ZnEt2 adsorbed on a free monolayer of WSe2, 0.66 intact molecules per nm²
functional: r2SCAN+rVV10
shortest nonbonded distance from adsorbate Zn to surface Se: 3.65 Å